Computed values

Q: What does r2SCAN on HSE06 geometries give for Cr replacing Si (CrSi) in 4H-carborundum (4H polytype, charge -2, spin 2, on the quasi-cubic site of Si, about C3v symmetry, nucleus: Cr with 4 C at 2.05 to 2.07 Å, part of the defect and with the most spin) (remark: transition-metal guests' couplings missed their lab check; the orbital term is left out, and may be large; in a test radical the isotropic part was over 25% off the all-electron value)?
A: The isotropic ⁵³Cr hyperfine coupling constant is 8.37 MHz and the axial part (A∥ − A_iso)/2 of the ⁵³Cr hyperfine tensor is 4.56 MHz.